(100)-oriented BiPd₇Te₂ surface (I4/mmm), film thickness 6.5 Å by DFT-HSE06 (remark: doubtful: it includes the strain energy of another functional's geometry) => surface energy 0.65 J/m²
Pd₁₄TiMg (P4/mmm), neutral Oᵢ defect, 32-atom cell, μi = μi(pure element) by SCAN+rVV10 (remark: doubtful: it includes the strain energy of another functional's geometry) => defect formation energy -1.02 eV
HfSeHBr (R3m), sheet, layer count 1 by rev-vdW-DF2 (remark: doubtful) => electron affinity 4.14 eV
Sc₆Y₂O (Fm3̄m), Hf_Y defect, 1 out of 8 by DFT (LDA) => density of states within about 0.4 eV of the Fermi level 1.469 states/eV per atom
Mg₄Co (Pm3̄m) by rVV10 => energy of formation 0.30 eV per atom
GaAl3As3Sb (P3m1), (11-20) surface, 6.1 Å film by DFT-PBEsol => ionization potential 5.18 eV
Zn₃Cd₄S₄Se₃ (R3m) by HISS => computed widest gap near the Fermi level 2.133 eV, computed gap between filled and empty levels 2.133 eV
WMo₂TaSe₈ (Pmm2) by DFT (LDA) => density of states within about 0.4 eV of the Fermi level 0.333 states/eV per atom
SrMgGa4, (10-10) film, about 12 Å thick (on the ordered crystal's own axes), with Pb for the outermost Ga by TM => work function 3.89 eV
Ga₂ScYN₄ (P2/m), neutral Fᵢ defect, supercell of 32 atoms by BLYP => computed widest gap near the Fermi level 1.253 eV, computed gap between filled and empty levels 0.000 eV
Mn₂B (I4/mcm), Ag_Mn defect, 1 out of 16 by DFT-r2SCAN (remark: doubtful: the cells may be in different spin or electronic states, so their differences needn't come from the stated change) => substitution energy 0.27 eV
Pt₂HfScSr (I4̄m2) by DFT-r2SCAN => density of states within about 0.2 eV of the Fermi level 0.845 states/eV per atom